{"formula": "supported Co_3 cluster on (2×1) Si(100) with a non-alternating OH/H termination (one of each per dimer, OH on one side of the row only)", "case": "lowest form found, including any reaction with the surface", "xc": "GGA-PBEsol", "remark": "the same calculation in r2SCAN+rVV10 missed its lab check; an atom lies within the surface; may include a change of the surface itself; the lowest form lies wholly beneath the top layer; it reacts with the surface, and a lower structure may well be missing", "−E_form per atom of the adsorbed cluster, relative to isolated adatoms (positive = stable) [eV]": -0.13}
{"formula": "amorphous In-Ga-O with In:Ga = 1:5", "case": "O atom (bonded to 3 Ga; 2.78 Å from the defect) at an O vacancy with two H 4.2 and 7.2 Å away (charge +2; as one H on metal and a hydroxyl; the missing O was bonded to 3 Ga; the metals nearest to the vacant site are Ga at 1.9 Å, Ga at 2.2 Å, Ga at 2.3 Å, Ga at 3.0 Å and Ga at 3.0 Å)", "xc": "r²SCAN", "remark": "not checked against measurements; a learned potential made the glass; without the cell's charged background, about 0.2 eV higher per unit of positive charge; with the core hole its sign may differ", "initial-state O 1s core-level binding energy shift relative to the O average in the defect-free film [eV]": 0.60, "O 1s BE shift (initial state only, same atom, defective minus pristine) [eV]": -0.16}
{"formula": "surface-hydroxylated m-HfO2(-111) (2.3 OH_t and 2.3 OH_br per nm²)", "case": "surface O atom (bonded to H and Hf, and to Cr of the adsorbate; accepting an H bond from O; 0.1 Å above the adsorbate-free surface's top heavy atom) beside the adsorbed product of the step Cr(CO)6 → Cr(CO)5* + CO, coverage 0.76 per nm²", "xc": "HSE06 ΔSCF on r2SCAN+rVV10 geometries", "remark": "its lab check passed, but had no case like this; the product may have lower forms", "O 1s core-level binding energy (CLBE, from the surface's pre-adsorption vacuum level, aligned to one measured peak) [eV]": 536.43, "O 1s core-level shift with respect to the substrate line [eV]": 1.24}
{"formula": "N2 as a molecular interstitial in an amorphous oxide with cation composition In:Ga = 3:1", "case": "mean over sites beside voids", "xc": "r²SCAN", "remark": "a learned potential made the glass; not checked against measurements; a lower hop is often missed; one hop doesn't show how mobile it is", "lowest single-hop diffusion barrier for N2 (q = 0) [eV]": 1.87}
{"formula": "single H atom adsorbed on clean orthorhombic NiSi(010) (Pnma axes, b shortest)", "xc": "transition-state theory on rev-vdW-DF2 with r2SCAN+rVV10's prefactor", "remark": "the same calculation in r2SCAN+rVV10 missed its lab check on barriers; probably depends on the cell's size; the thin slab distorts; the surface is metastable, as it has a lower form", "hopping rate per path in the easiest direction at 25 °C [s⁻¹]": 930, "hopping rate per path in the easiest direction at 100 °C [s⁻¹]": 100000, "hopping rate per path in the easiest direction at 250 °C [s⁻¹]": 2.1e+07, "hopping rate per path in the easiest direction at 400 °C [s⁻¹]": 4.2e+08}
{"formula": "gaseous Ru(chd)(CO)3", "case": "name: tricarbonyl(1,3-cyclohexadiene)ruthenium", "xc": "binary-encounter-Bethe (BEB) theory on G0W0 levels//ωB97X-D3(BJ)", "remark": "not checked against measurements", "total electron impact ionisation cross-section at 70 eV [Å²]": 30.4, "total electron impact ionisation cross-section at 100 eV [Å²]": 30.0, "total electron impact ionisation cross-section at 200 eV [Å²]": 24.4, "total electron impact ionisation cross-section at 500 eV [Å²]": 14.6, "total electron impact ionisation cross-section at 1000 eV [Å²]": 8.95}
{"formula": "ZrB2", "sg": "P6/mmm", "case": "Cr at an interstitial site", "xc": "PBEsol on r2SCAN geometries", "remark": "not checked against measurements; may not be converged with the cell's size; it pushes an atom of B off its site", "solution energy of Cr relative to bulk Cr [eV]": 9.56}
{"formula": "β-Si3N4(0001) with 6.0 NH2 and 6.0 NH per nm²", "case": "reaction Fe(CO)5 → Fe(CO)4* + CO (neutral ligand's displacement), 1.50 nm² cell", "xc": "transition-state theory on HSE06-D3(BJ)//r2SCAN+rVV10", "remark": "not checked against measurements", "log10 of the rate constant in s⁻¹ from the adsorbed state at 300 °C": -0.7, "log10 of the rate constant in s⁻¹ from the adsorbed state at 400 °C": 1.4}